Simulation summary

Within r²SCAN+D4, AgLi$_{4}$Cl$_{5}$ (R3m, rhombohedral) is found to have a calculated E$_{g}$^dir of 3.217 eV.

Within WC, Zn$_{4}$SSe$_{2}$Te (Pmm2, orthorhombic) is found to have an average volume per atom of 23.4 Å³/atom.

Within HSE06+D3(BJ), InAl2S3 (C2/m) is found to have a bulk modulus K of 33 GPa.

Within r²SCAN-L, MgRbAs$_{3}$O$_{6}$ (R3, rhombohedral) is found to have a calculated E$_{g}$^dir of 3.873 eV.

ZrTl$_{2}$F$_{6}$ (P$\bar{3}$m1, trigonal) (under biaxial strain of +1% in the (0001) plane) was studied in HSE06+BSE, where its binding energy E$_{b}$ of the lowest-energy direct exciton equals 0.820 eV, its optical gap (lowest bright exciton) equals 5.434 eV and its index of refraction at 589 nm (excitons included) equals 1.915.

Au2Ag2Al (I4/mmm) was studied in PBEsol, where its average volume per atom equals 16.4 Å³/atom.

Within HSE06, ZnCoHf (Cmcm, orthorhombic) (uniaxial strain ε = +0.75% along [100]) (remark: without LO-TO splitting) is found to have a maximum zone-center phonon frequency (no LO-TO splitting) of 264 1/cm.

Ga$_{2}$ZnSiN$_{4}$ (I$\bar{4}$2m, tetragonal) was studied in evGW0@PBEsol, where its calculated electronic band gap equals 4.21 eV.

Within TASK, ZnCd$_{2}$MgS$_{4}$ (P$\bar{4}$2m, tetragonal) is found to have an electron band mass of 0.26 m0.

AuRbS$_{2}$ (P4/mbm, tetragonal) was studied in PBEsol+D3(BJ), where its heat of formation equals -0.67 eV per atom.

Within PBEsol, Zn$_{2}$ZrMg (Amm2, orthorhombic) is found to have a Hill-averaged Poisson ratio of 0.283, an aggregate compressional wave velocity V$_{P}$ of 4.918 km/s, a speed of sound (shear waves, polycrystal) of 2.708 km/s and a Debye temperature (elastic) of 345.5 K.

GaAl$_{3}$Mo$_{4}$Zr$_{4}$ (Amm2, orthorhombic) (+2.4% (001) biaxial strain, out-of-plane dimension fixed) was studied in HSE06, where its calculated electronic band gap equals 0.00 eV.

V$_{3}$TiO$_{6}$ (R3, rhombohedral) was studied in PBEsol (remark: doubtful), where its min. optical phonon freq. at Γ (imag. as negative) equals 177.8 1/cm.

Within r2SCAN, Pt$_{2}$Cs$_{3}$FrH$_{4}$ (Amm2, orthorhombic) is found to have a mass density of 6.307 g/cm³, a mean NN distance of 2.263 Å, a unit-cell parameter a of 6.328 Å, a lattice constant b of 6.331 Å, a length of lattice vector c of 13.35 Å and a Fr–neighbour distance averaged over the 5 closest atoms of 3.178 Å.

Au$_{2}$Pd$_{2}$Sr$_{2}$Si$_{3}$Ge (C2, monoclinic) was studied in LDA, where its calculated electronic band gap equals 0.00 eV.

NiCoLa$_{2}$O$_{6}$ (R$\bar{3}$, rhombohedral) (sheared by +2.4% between the [11$\bar{2}$0] and [1$\bar{1}$00] axes) was studied in PBEsol (remark: doubtful), where its strain energy per atom equals 1.115 meV/atom and its shearing stress (τ) equals 1.430 GPa.

Within G0W0+BSE, SrBi2TiO6 (R3) (at 4 GPa) is found to have a binding energy E$_{b}$ of the lowest-energy direct exciton of 0.455 eV, an optical gap (lowest bright exciton) of 3.764 eV and an index of refraction at 589 nm (excitons included) of 2.667.

Within mBJ, titanium orthosilicate (Cmmm, orthorhombic) is found to have a directionally averaged hole effective mass (harmonic mean) of 1.941 m0.

Cu2CdTiS2Se2 (Fmm2) (on the lattice of Cu2ZnTiS2Se2) was studied in HSE06, where its min. optical phonon freq. at Γ (imag. as negative) equals 43.43 1/cm.

Within PBEsol, ordered Mg$_{0.5}$Zn$_{0.5}$S (R$\bar{3}$m, rhombohedral) is found to have an average volume per atom of 22.6 Å³/atom.

SnIrRuMg (F$\bar{4}$3m, cubic) was studied in PBEsol, where its electron-phonon resistivity at 300 K equals 3.6 μΩ-cm.

corundum V2O3 (R-3c) (-3% biaxial strain in the (10-10) plane, other dimensions held) was studied in vdW-DF-cx, where its D(E) averaged from about 0.2 eV below to about 0.2 eV above E$_{F}$ equals 0.432 states/eV per atom, its spin polarization ratio near the Fermi energy equals 20.94 % and its largest on-site spin moment equals 0.876 μ_B. Experimentally, unstrained V2O3 (R-3c) has an ordered moment of 1.2 μB (for V).

V$_{5}$NbHf$_{2}$S$_{12}$ (P1, triclinic) (under biaxial strain of +2.4% in the (001) plane) was studied in PBEsol, where its min. optical phonon freq. at Γ (imag. as negative) equals 62.38 1/cm.

Within r2SCAN, MgCd2S2Te (P3m1) (at 6 GPa) is found to have a calculated E$_{g}$^dir of 0.635 eV.